PET-MAD-S 1.6+D3(BJ) (machine-learned potential) run on ordered ZrS1.5Se0.5 (space group No. 156), neutral sulfur vacancy (VS) (site 3 of 3), 54-atom cell, from the pure elements finished: formation energy = 3.05 eV